Simulation summary

HfZrO<sub>4</sub> in Pc, N on the O site, on the O sublattice with 2 Hf and 2 Zr neighbours, average bond length 2.19 Å, total magnetization 1 μB for q = +4 and 0 μB for q = +3
functional: HISS
remark: it has rearranged away from the named sites; one charge is never the lowest (negative U); such values missed their lab check
reorganization energy in charge state +4, from the optimized geometry of charge state +3: 1.52 eV
S<sub>HR</sub> in charge state +4, from the geometry of charge state +3: 42
effective phonon energy ħΩ in charge state +4, along the +4/+3 configuration coordinate: 32 meV
reorganization energy in charge state +3, from the optimized geometry of charge state +4: 1.62 eV
S<sub>HR</sub> in charge state +3, from the geometry of charge state +4: 42
effective phonon energy ħΩ in charge state +3, along the +4/+3 configuration coordinate: 35 meV

α-Al<sub>2</sub>O<sub>3</sub>, defect pair of H in an interstitial position and Zn on the Al site, N↑ − N↓ equivalent to 1 μB at q = -1 and 0 μB at q = -2
functional: DD-r²SCAN
remark: one charge is never the lowest (negative U); the pair isn't bound at some charges; such values missed their lab check
reorganization energy in charge state -1, from the optimized geometry of charge state -2: 2.21 eV
S<sub>HR</sub> in charge state -1, from the geometry of charge state -2: 44
effective phonon energy ħΩ in charge state -1, along the -1/-2 configuration coordinate: 45 meV
reorganization energy in charge state -2, from the optimized geometry of charge state -1: 2.29 eV
S<sub>HR</sub> in charge state -2, from the geometry of charge state -1: 41
effective phonon energy ħΩ in charge state -2, along the -1/-2 configuration coordinate: 51 meV

InGaZnO<sub>4</sub> in P2/m, defect pair of the O self-interstitial and Al on the Ga site, ordered-cation model, N↑ − N↓ equivalent to 1 μB at q = +1 and 0 μB at q = 0
functional: DFT (r2SCAN)
remark: one charge would lose its carrier to a band; from an extrapolated curve; such values missed their lab check
reorganization energy in charge state +1, from the optimized geometry of charge state 0: 0.80 eV
S<sub>HR</sub> in charge state +1, from the geometry of charge state 0: 28

GaN, Ta in an interstitial position, spin magnetic moments of 1 and 0 μB in charge states +4 and +3, respectively, metastable in charge state +4
functional: DFT (r2SCAN)
remark: the same atoms are lower as another defect; an unsure charge correction; such values missed their lab check
reorganization energy in charge state +4, from the optimized geometry of charge state +3: 0.65 eV
S<sub>HR</sub> in charge state +4, from the geometry of charge state +3: 21
effective phonon energy ħΩ in charge state +4, along the +4/+3 configuration coordinate: 26 meV
reorganization energy in charge state +3, from the optimized geometry of charge state +4: 0.70 eV
S<sub>HR</sub> in charge state +3, from the geometry of charge state +4: 22
effective phonon energy ħΩ in charge state +3, along the +4/+3 configuration coordinate: 27 meV

Si, Si self-interstitial, N↑ − N↓ equivalent to 0 μB at q = 0 and 1 μB at q = -1
functional: HISS
remark: such values missed their lab check
reorganization energy in charge state 0, from the optimized geometry of charge state -1: 0.07 eV
S<sub>HR</sub> in charge state 0, from the geometry of charge state -1: 2.8
effective phonon energy ħΩ in charge state 0, along the 0/-1 configuration coordinate: 24 meV
reorganization energy in charge state -1, from the optimized geometry of charge state 0: 0.06 eV
S<sub>HR</sub> in charge state -1, from the geometry of charge state 0: 2.7
effective phonon energy ħΩ in charge state -1, along the 0/-1 configuration coordinate: 23 meV

monoclinic ZrO2 in P21/c, Ba on Zr's site, net spin 2 μB at charge +2 and 1 μB at charge +1
functional: DFT (r2SCAN)
remark: the same atoms are lower as another defect; one charge would lose its carrier to a band; from an extrapolated curve; such values missed their lab check
reorganization energy in charge state +2, from the optimized geometry of charge state +1: 0.76 eV
S<sub>HR</sub> in charge state +2, from the geometry of charge state +1: 21

ZnO, As on the O site, spin magnetic moments of 0 and 1 μB in charge states +5 and +4, respectively, metastable in charge state +5
functional: hybrid DFT (HSE06)
remark: it has rearranged away from the named sites; one charge is never the lowest (negative U); the same atoms are lower as another defect; an unsure charge correction; from an extrapolated curve; such values missed their lab check
reorganization energy in charge state +4, from the optimized geometry of charge state +5: 1.68 eV

bixbyite In2O3 in Ia-3, Na on In's site, on the In site with 6 O neighbours at a mean 2.18 Å, net spin 1 μB at charge -1 and 0 μB at charge -2
functional: DD-r²SCAN
remark: one charge is never the lowest (negative U); such values missed their lab check
reorganization energy in charge state -1, from the optimized geometry of charge state -2: 1.00 eV
S<sub>HR</sub> in charge state -1, from the geometry of charge state -2: 33
effective phonon energy ħΩ in charge state -1, along the -1/-2 configuration coordinate: 26 meV
reorganization energy in charge state -2, from the optimized geometry of charge state -1: 1.29 eV
S<sub>HR</sub> in charge state -2, from the geometry of charge state -1: 37
effective phonon energy ħΩ in charge state -2, along the -1/-2 configuration coordinate: 32 meV

rutile TiO2 in P42/mnm, Ru on Ti's site, net spin 1 μB at charge -1 and 0 μB at charge -2
functional: hybrid DFT (HSE06)
remark: depends on the cell's size; such values missed their lab check
reorganization energy in charge state -1, from the optimized geometry of charge state -2: 0.56 eV
S<sub>HR</sub> in charge state -1, from the geometry of charge state -2: 12
effective phonon energy ħΩ in charge state -1, along the -1/-2 configuration coordinate: 34 meV
reorganization energy in charge state -2, from the optimized geometry of charge state -1: 0.52 eV
S<sub>HR</sub> in charge state -2, from the geometry of charge state -1: 11
effective phonon energy ħΩ in charge state -2, along the -1/-2 configuration coordinate: 33 meV

beta-Ga2O3 in C2/m, Ti on Ga's site, on the Ga site with 6 O neighbours at a mean 2.00 Å, net spin 0 μB at charge +1 and 1 μB at charge 0
functional: DFT (r2SCAN)
remark: such values missed their lab check
reorganization energy in charge state +1, from the optimized geometry of charge state 0: 0.95 eV
S<sub>HR</sub> in charge state +1, from the geometry of charge state 0: 17
effective phonon energy ħΩ in charge state +1, along the +1/0 configuration coordinate: 51 meV
effective phonon energy ħΩ in charge state 0, along the +1/0 configuration coordinate: 45 meV

MgO, C on the O site, N↑ − N↓ equivalent to 0 μB at q = +4 and 1 μB at q = +3
functional: hybrid DFT (HSE06)
remark: it has rearranged away from the named sites; one charge is never the lowest (negative U); an unsure charge correction; such values missed their lab check
reorganization energy in charge state +4, from the optimized geometry of charge state +3: 2.24 eV
S<sub>HR</sub> in charge state +4, from the geometry of charge state +3: 30
effective phonon energy ħΩ in charge state +4, along the +4/+3 configuration coordinate: 73 meV
reorganization energy in charge state +3, from the optimized geometry of charge state +4: 2.73 eV
S<sub>HR</sub> in charge state +3, from the geometry of charge state +4: 52
effective phonon energy ħΩ in charge state +3, along the +4/+3 configuration coordinate: 49 meV

rutile SnO<sub>2</sub>, N on the O site, N↑ − N↓ equivalent to 0 μB at q = +5 and 1 μB at q = +4
functional: DD-r²SCAN
remark: it has rearranged away from the named sites; the same atoms are lower as another defect; an unsure charge correction; such values missed their lab check
reorganization energy in charge state +5, from the optimized geometry of charge state +4: 1.61 eV
S<sub>HR</sub> in charge state +5, from the geometry of charge state +4: 50
effective phonon energy ħΩ in charge state +5, along the +5/+4 configuration coordinate: 28 meV
reorganization energy in charge state +4, from the optimized geometry of charge state +5: 1.71 eV
S<sub>HR</sub> in charge state +4, from the geometry of charge state +5: 52
effective phonon energy ħΩ in charge state +4, along the +5/+4 configuration coordinate: 30 meV